{"compound": "monoclinic Ag₈In₇WTe₈Se₈ (110)", "space_group": "C2", "method": "r2SCAN+rVV10", "γ_surf [J/m2]": 0.38}
{"compound": "orthorhombic Mn₃Co₂RhAs₃", "space_group": "Amm2", "method": "DFT-r2SCAN", "magnetic moment [Bohr magnetons per atom]": 1.08}
{"compound": "monoclinic Cu₂CdGeS₄ (010)", "space_group": "Pc", "method": "r2SCAN+rVV10", "E_vac − E_CBM (semilocal DFT) [eV]": 4.27, "semilocal ionization energy [eV]": 5.10}
{"compound": "LaZrPt", "space_group": "Pnma", "system": "(101) surface, slab: large", "method": "DFT-r2SCAN", "E_ads(H) from r2SCAN [eV]": -1.23, "energy of adsorption of CO (r²SCAN meta-GGA) [eV]": -3.012, "r²SCAN adsorption energy difference ΔE_H − ΔE_CO [eV]": 1.79}
{"compound": "rhombohedral Y₃ScO₆", "space_group": "R-3", "system": "Y antisite on the Sc site (Y(Sc))", "method": "r2SCAN, against HSE06's band edges", "donor ionisation energy (E_C − E_D) [eV]": 5.69, "E_A − E_V [eV]": 5.75, "trap depth of the deepest defect level, relative to the nearest band edge [eV]": 0.53}
{"compound": "LiHg3", "space_group": "P63/mmc", "system": "(0001) surface", "method": "DFT-PBEsol", "γ_surf [J/m2]": 0.49}
{"compound": "TbPdGa2", "space_group": "Cmcm", "system": "(041) surface", "method": "DFT-r2SCAN", "WF [eV]": 3.81}
{"compound": "Al2SiS", "space_group": "I-42d", "method": "r2SCAN+rVV10", "formation energy from the elements [eV/atom]": -0.43}
{"compound": "triclinic ordered MnGe₀.₀₆₂₅Si₀.₉₃₇₅O₃", "space_group": "P1", "method": "r2SCAN+U", "density [g cm⁻³]": 3.86, "E_hull (compound itself excluded from the hull) [meV atom⁻¹]": 4}
{"compound": "La2Ir2Ga", "space_group": "C2/c", "system": "(001) surface", "method": "DFT-r2SCAN", "WF [eV]": 2.71}
{"compound": "trigonal ordered CdSe₀.₈S₀.₂", "space_group": "P3m1", "method": "DFT-HSE06", "computed min. direct gap [eV]": 1.57}
{"compound": "orthorhombic CoPt₃O₆", "space_group": "Cmmm", "method": "r2SCAN+U", "magnetic moment [Bohr magnetons per atom]": 0.00}
{"compound": "monoclinic Hf₄Cd₂O", "space_group": "C2/m", "method": "DFT-r2SCAN", "mean atomic volume [Å³/atom]": 18.7}
{"compound": "Pb3P4O13", "space_group": "P-1", "method": "DFT-HSE06", "computed band gap E_g [eV]": 5.41}
{"compound": "orthorhombic Ca₃IrZn₂", "space_group": "Pnma", "method": "DFT-r2SCAN", "formation energy from the elements [eV/atom]": -0.38}
{"compound": "monoclinic LuTa₃O₉", "space_group": "P2₁/m", "method": "DFT-HSE06", "computed band gap E_g [eV]": 4.11}